First-principles data

Task: estimate the r2SCAN+rVV10 result for boron-doped TiO2 anatase (2 B in place of titanium and 1 vacant oxygen site in 8 formula units) (energetically preferred among sampled configurations, mechanically free, P1 structure) (remark: not checked against measurements; the anatase cell is probably only metastable).
Answer: effective coordination number of B 2.9, largest displacement of B from its ideal site 1.20 Å and largest displacement of O from its ideal site 0.49 Å

Q: What does B3LYP-D4/C-PCM with no outer waters give for the aqueous species La(HO2)(H2O)7²⁺ (distorted capped square antiprismatic, singlet, ligand bound by 1 O and 1 OH, protonated at coordinated O; ligand, in any protonation state: peroxide)?
A: The highest harmonic wavenumber is 3843 cm-1.

Q: What does RPBE give for Co(0001) with Cr in a quarter of its top layer (remark: the added element's arrangement is assumed)?
A: The work function is 4.63 eV.

Q: What does rev-vdW-DF2 give for CH2CNC* dissociation into CH2C* and CN* on Ir(111) (remark: this method missed its lab check)?
A: The activation barrier from the adsorbed reactant is 0.64 eV.

Q: What does r2SCAN meta-GGA give for an In atom (bonded to 6 O; to 5 O without the defect; 2.65 Å from the defect) at interstitial H (charge -1; as a hydroxyl; nearest metals Zn at 2.5 Å, Ga at 2.5 Å, Zn at 2.5 Å, In at 2.6 Å and In at 2.8 Å) in amorphous multicomponent oxide with In, Ga and Zn cations in a mole ratio of 3:1:1 (remark: not checked against measurements; a learned potential made the glass; it may ionize in a larger cell; metals trap two of the electrons, and in HSE06 such forms are almost never as stable as charge +1; includes a lasting rearrangement of the glass; without the cell's charged background, about 0.2 eV higher per unit of positive charge; with the core hole its sign may differ)?
A: The initial-state In 1s binding-energy shift (relative to its element's mean in the defect-free film) is 0.35 eV and the initial-state In 1s binding-energy shift (relative to the same atom without the defect) is -0.16 eV.

Task: estimate the HSE06 ΔSCF on r2SCAN geometries result for an In atom (neighbours O at 2.01, 2.10 and 2.15 Å; H at 1.78 Å; nearest metal Ga at 3.17 Å; 1.78 Å from the defect) at an O vacancy holding two H (charge 0; as two H on metals; the missing O was bonded to 3 In and 1 Zn; nearest metals In at 2.1 Å, In at 2.3 Å, Zn at 2.3 Å, In at 2.4 Å and Zn at 2.9 Å) in amorphous InGaZnO4 (remark: not checked against measurements; a learned potential made the glass; includes a lasting rearrangement of the glass).
Answer: core-level In 3d binding-energy shift (relative to its element's mean in the defect-free film) 0.15 eV

Q: What does PBE0-D3(BJ) give for the gas-phase reaction Zn(C2H5)(dmap) → ZnH(C2H5) + CH3N(CH3)CH2C(CH3)O (dmap: 1-dimethylamino-2-propoxide)?
A: The magnitude of the transition state's imaginary frequency is 490 cm-1, the C-H distance in the transition state (breaking bond) is 1.725 Å, the Zn-O distance in the transition state (breaking bond) is 2.249 Å and the Zn-H distance in the transition state (forming bond) is 1.666 Å.

Task: estimate the r2SCAN meta-GGA result for an O atom (bonded to 2 In and 1 Zn; 3.08 Å from the defect) at an O vacancy holding one H (charge -1; as H on metal; the missing O was bonded to 1 In and 3 Zn; nearest metals Zn at 1.5 Å, Zn at 1.7 Å, Zn at 1.8 Å, Zn at 2.6 Å and Zn at 2.9 Å) in amorphous In-Zn oxide (In:Zn = 1:3) (remark: such values missed their lab check; a learned potential made the glass; metals trap two of the electrons, and in HSE06 such forms are almost never as stable as charge +1).
Answer: quadrupole coupling C_Q of ¹⁷O 4.89 MHz and field-gradient asymmetry η 0.29

Task: estimate the HSE06-D3(BJ)//r2SCAN+rVV10 result for the reaction O-H* + SiMe3(OEt) → O-SiMe2(OEt)* + CH4 (first ligand exchange) on amorphous SiO2 with 4.1 OH per nm² (1.45 nm² cell) (remark: not checked against measurements; one patch of a glass that a learned potential made).
Answer: adsorption energy before reaction (negative if bound) -1.16 eV, reaction energy (from the separated reactants to the separated products) -1.68 eV, reaction energy (from the separated reactants to the separated products, at the best site found) -2.20 eV, reaction energy (from the separated reactants to the adsorbed products, before desorption) -1.82 eV and desorption energy of the gaseous product 0.14 eV

Task: estimate the RPBE ΔSCF on r2SCAN+rVV10 geometries result for a surface O atom (bonded to 3 Mo, and to Hf of the adsorbate; 0.1 Å above the adsorbate-free surface's top heavy atom; one of 2 alike) beside intact adsorbed Hf(OMe)4 on Mo(110) slab with a p(2×1) array of O adatoms in threefold-coordinated hollows (½ monolayer) (surface coverage 0.89 nm⁻²) (remark: its lab check passed, but had no case like this).
Answer: core-level O 1s binding energy (from the Fermi level, calibrated to one measured line) 530.64 eV

Task: estimate the HSE06 on r2SCAN+rVV10 geometries result for rock salt AlN with Mg on 12.5% of the cation sites and Ti on 12.5% of the cation sites (stress-free, one quasi-random Al36Mg6Ti6N48 cell) (remark: this method missed its lab check).
Answer: theoretical band gap (counting any defect levels) 2.26 eV

Q: What does ωB97X-D3(BJ) give for gaseous P(OH)3⁻ (doublet, in loosely held pieces, anion of: trihydroxyphosphine)?
A: The Hirshfeld charge on the P atom is -0.15 e and the Hirshfeld spin population on the P atom is 0.73.

Q: What does ωB97M-V//ωB97X-D3(BJ) give for gaseous Si(OH)3(OMe) (name: trihydroxy(methoxy)silane) (remark: not checked against measurements)?
A: The vertical ionization energy is 10.91 eV and the adiabatic ionization energy is 9.91 eV.

Q: What does CCSD(T)//ωB97X-D3(BJ) give for the gas-phase ion-pair formation e⁻ + TaCl(OH) → TaCl⁺ + OH⁻ + e⁻ (remark: not checked against measurements; a ground state's spin is unsure)?
A: The thermochemical threshold energy at 0 K is 11.33 eV.

Task: estimate the r2SCAN-D4//PBE0-D3(BJ) result for the gas-phase reaction CoCp(vtms)(CO) → CoCp(vtms) + CO (vtms: vinyltrimethylsilane) (remark: this method missed its lab check; the functionals disagree widely).
Answer: bond dissociation enthalpy at 298 K 166.0 kJ/mol

Task: estimate the optB88-vdW//r2SCAN+rVV10 result for the reaction MoCl5 → MoCl5* (between the inhibitors) at a full inhibitor layer of butanethiol (bound by BuSH → C4H9S* + ½ H2; 5.7 per nm²), less one molecule per cell, on clean (0001) facet of Ru (simulation cell cross-section 1.57 nm²) (remark: not checked against measurements; the adsorbed precursor is ionized, so this holds only at about one per cell; the inhibitors move aside, over an unknown barrier; the top may be a constrained point on the way into the layer).
Answer: activation barrier (from the adsorbed state) 0.35 eV